DFT results

Dy$_2$OS$_2$ in Pnma, self-trapped hole (STH) by r2SCAN -> polaron stabilization energy 0.14 eV, energy level above the valence band maximum 0.82 eV, strain energy of the distorted lattice 0.68 eV
Mg2GeSe4 in Pnma, self-trapped electron by r2SCAN (remark: no self-trapped carrier was found) -> polaron stabilization energy 0.00 eV
SrSi$_7$P$_{10}$ in P1, self-trapped hole (STH) by r2SCAN -> polaron stabilization energy 0.04 eV, energy level above the valence band maximum 0.36 eV, strain energy of the distorted lattice 0.32 eV
BiRhSe in P2$_1$3, self-trapped hole (STH) by r2SCAN (remark: no self-trapped carrier was found) -> polaron stabilization energy 0.00 eV
MgGa$_2$GeN$_4$ in I$\bar{4}$2m, excess electron self-trapped as a small polaron by r2SCAN (remark: no self-trapped carrier was found) -> polaron stabilization energy 0.00 eV
Li4Ca(BO3)2 in Pnnm, self-trapped hole by r2SCAN -> polaron stabilization energy 1.09 eV, energy level above the valence band maximum 2.59 eV, strain energy of the distorted lattice 1.50 eV
ordered Mg$_{0.2}$Cd$_{0.8}$Te in I$\bar{4}$m2, self-trapped hole (STH) by r2SCAN+rVV10 (remark: no self-trapped carrier was found) -> polaron stabilization energy 0.00 eV
laurionite-type Pb(OH)I, self-trapped hole (STH) by r2SCAN -> polaron stabilization energy 0.36 eV, energy level above the valence band maximum 1.36 eV, strain energy of the distorted lattice 1.00 eV, migration barrier 0.11 eV
Nb$_9$O$_{21}$(PO$_4$) in I$\bar{4}$, excess electron self-trapped as a small polaron by r2SCAN (remark: By its imaginary polar vibration the perfect crystal would distort at 0 K, and these numbers are for the undistorted form) -> polaron stabilization energy 0.06 eV, level position below the CBM 0.80 eV, strain energy of the distorted lattice 0.74 eV
C-type La$_2$O$_3$, self-trapped hole (STH) by r2SCAN -> polaron stabilization energy 0.38 eV, energy level above the valence band maximum 1.32 eV, strain energy of the distorted lattice 0.94 eV, migration barrier 0.09 eV
Ba(NO$_3$)Cl in Pnma, self-trapped hole (STH) by r2SCAN -> polaron stabilization energy 1.19 eV, energy level above the valence band maximum 2.82 eV, strain energy of the distorted lattice 1.63 eV, migration barrier 0.22 eV
KSb in P2$_1$/c, self-trapped hole (STH) by r2SCAN+rVV10 (remark: no self-trapped carrier was found) -> polaron stabilization energy 0.00 eV